{"formula": "LiNbO3-type ZnGeO3", "sg": "R3c", "xc": "SevenNet-l3i5+D3(BJ) (machine-learned potential)", "E_form [eV per atom]": -1.6}
{"formula": "CoPdSi", "sg": "P4/nmm", "case": "substitutional gallium on the silicon site, substituted fraction x = 1/8", "xc": "r²SCAN+rVV10", "DOS within ~0.4 eV of E_F [states/eV per atom]": 0.518, "maximum site-projected spin moment [Bohr magnetons]": 1.368}
{"formula": "ordered In0.5Ga0.5As", "sg": "Cmmm", "xc": "PET-OMat-S+D3(BJ) (machine-learned potential)", "formation energy referenced to the P42/mnm phases of InAs and GaAs [meV atom⁻¹]": 10.90}
{"formula": "stannite Cu2CdGeSe4", "case": "substitutional lead on the germanium site, substituted fraction x = 1/8", "xc": "r2SCAN", "a-axis lattice constant [Å]": 5.791, "lattice parameter c [Å]": 11.16, "avg. dopant–NN distance (4 neighbors) [Å]": 2.681, "per-atom volume change ΔV/V_0 [%]": 1.346}
{"formula": "La3PdGe3(100) slab", "sg": "Imm2", "case": "film thickness 10.6 Å", "xc": "HSE06", "calculated VBM–CBM gap [eV]": 0.0}
{"formula": "RuCoAg2", "sg": "P-3m1", "xc": "LDA", "DOS within ~0.4 eV of E_F [states/eV per atom]": 1.069, "spin polarisation in the vicinity of the Fermi level [%]": -21.41, "maximum site-projected spin moment [Bohr magnetons]": 1.731}
{"formula": "La6Ir2PtNi", "sg": "R3", "case": "substitutional palladium on the platinum site, substituted fraction x = 1/4", "xc": "r²SCAN+SOC", "remark": "doubtful: it includes the strain energy of another functional's geometry", "energy of substitution [eV]": 0.8}
{"formula": "Ru2CoNi(11-20) slab", "sg": "P-6m2", "case": "film thickness 6.5 Å", "xc": "HSE06", "calculated VBM–CBM gap [eV]": 0.0}
{"formula": "ZrTi2Al5", "sg": "I4/mmm", "case": "substitutional germanium on the aluminum site (next to 8 Al and 4 Zr), substituted fraction x = 1/25", "xc": "r2SCAN", "energy of substitution [eV]": 0.2}
{"formula": "V2AlN", "sg": "R-3m", "case": "neutral aluminum vacancy defect, 28-atom host supercell", "xc": "vdW-DF2", "DOS within ~0.4 eV of E_F [states/eV per atom]": 0.950}
{"formula": "Ti6AuAs2", "sg": "P31m", "case": "neutral titanium vacancy defect (11-fold site), 27-atom host supercell", "xc": "HSE12s+SOC", "remark": "doubtful: a label or description may not fit the structure that was computed", "DOS within ~0.4 eV of E_F [states/eV per atom]": 0.621}
{"formula": "ScHfZr2N", "sg": "P2/m", "case": "substitutional tin on the zirconium site, substituted fraction x = 1/12", "xc": "r2SCAN", "energy of substitution [eV]": 1.1}
{"formula": "Cd3Zn2S5", "sg": "C2", "case": "P substituting for S (site 2 of 3), 20% P", "xc": "LDA", "calculated largest energy gap near the Fermi level [eV]": 1.059, "calculated HOMO-LUMO gap [eV]": 0.000}
{"formula": "ZnAl2Se3Te", "sg": "P1", "case": "neutral aluminum vacancy defect (site 2 of 2), 35-atom host supercell", "xc": "PBEsol", "total magnetic moment per cell [Bohr magnetons]": 0.925, "maximum site-projected spin moment [Bohr magnetons]": 0.223}
{"formula": "MnHfAs2", "sg": "P-3m1", "case": "neutral C interstitial, 32-atom cell, from the pure elements", "xc": "r²SCAN+rVV10", "remark": "doubtful: it includes the strain energy of another functional's geometry", "ΔE_f [eV]": 2.3}
{"formula": "Ti5Mn4Co", "sg": "P4/mmm", "xc": "PBEsol", "magnetic moment [μ_B/atom]": 0.2}
{"formula": "CaPd2InGa(100) slab", "sg": "P4/nmm", "case": "film thickness 8.7 Å", "xc": "HSEsol", "calculated VBM–CBM gap [eV]": 0.0}
{"formula": "ZrAu2Al", "sg": "Fm-3m", "case": "substitutional hafnium on the zirconium site, substituted fraction x = 1/8", "xc": "BLYP", "remark": "doubtful: it includes the strain energy of another functional's geometry", "energy of substitution [eV]": 0.2}
{"formula": "TaRh(001) slab", "sg": "P4/nmm", "case": "film thickness 17.9 Å", "xc": "HSE06", "work function [eV]": 3.4}
{"formula": "Pt7ZnSi2", "sg": "I4/mmm", "xc": "HSE06", "DOS within ~0.4 eV of E_F [states/eV per atom]": 0.300}
{"formula": "Na2AuSb", "sg": "Cmcm", "case": "substitutional arsenic on the antimony site, substituted fraction x = 1/8", "xc": "r2SCAN", "a-axis lattice constant [Å]": 9.194, "length of lattice vector b [Å]": 7.490, "lattice parameter c [Å]": 5.854, "avg. dopant–NN distance (2 neighbors) [Å]": 2.518, "per-atom volume change ΔV/V_0 [%]": -1.551}
{"formula": "Rb2AgCrCl6", "sg": "Fm-3m", "case": "neutral silver on the chromium site, 40-atom host supercell", "xc": "HSE06", "remark": "doubtful: the run may have ended in a false, metastable or unconverged electronic or spin state", "calculated largest energy gap near the Fermi level [eV]": 1.521, "calculated HOMO-LUMO gap [eV]": 0.000, "total magnetic moment per cell [Bohr magnetons]": 9}
{"formula": "HfW3C4", "sg": "P-1", "case": "substitutional zirconium on the tungsten site (site 2 of 2), substituted fraction x = 1/12", "xc": "PBEsol", "remark": "doubtful: the cells may differ in a second way, such as a distortion that only some of them made, so their differences needn't come from the stated change", "DOS within ~0.4 eV of E_F [states/eV per atom]": 0.310}
{"formula": "Sc3HfC2Sb2", "sg": "P3m1", "case": "substitutional titanium on the scandium site (site 2 of 3), substituted fraction x = 1/12", "xc": "r²SCAN+SOC", "remark": "doubtful: it includes the strain energy of another functional's geometry", "energy of substitution [eV]": 0.4}
{"formula": "Ti6Pb2O(10-10) slab", "sg": "P-3m1", "case": "film thickness 5.1 Å", "xc": "vdW-DF2", "work function [eV]": 4.3}
{"formula": "AuSn4Sb5", "sg": "Fmmm", "xc": "HSE06", "calculated VBM–CBM gap [eV]": 0.0}
{"formula": "BeCd3S4", "sg": "I-42m", "xc": "HSE06", "E_form [eV per atom]": -0.9}
{"formula": "Mg4HfZr3Rh4Ga4", "sg": "P-43m", "xc": "PET-OMat-S (machine-learned potential)", "Hill shear modulus [GPa]": 42.16, "modulus of elasticity (Hill average) [GPa]": 112.6, "highest phonon frequency at q = 0 for the cell used in the calculation [cm⁻¹]": 278.0, "formation energy referenced to the F-43m phases of MgHfRhGa and MgZrRhGa [meV atom⁻¹]": -0.902, "Hill-averaged Poisson ratio": 0.336, "polycrystalline longitudinal sound velocity [km/s]": 4.779}
{"formula": "La3SO3", "sg": "R-3", "case": "neutral copper interstitial defect, 28-atom host supercell", "xc": "optB88-vdW", "remark": "doubtful", "total magnetic moment per cell [Bohr magnetons]": 0.116, "maximum site-projected spin moment [Bohr magnetons]": 0.007}
{"formula": "CoPd4Al5(101) slab", "sg": "P4/mmm", "case": "film thickness 8.7 Å", "xc": "HSE12s", "magnetic moment [μ_B/atom]": 0.1}
{"formula": "Cu2CdSnS2Se2", "sg": "Fmm2", "xc": "rMS-RPBEl", "calculated largest energy gap near the Fermi level [eV]": 0.266, "calculated HOMO-LUMO gap [eV]": 0.122}
{"formula": "Pt2CuZn(100) slab", "sg": "I4/mmm", "case": "film thickness 9.9 Å", "xc": "PBEsol", "surface formation energy [J/m²]": 2.0}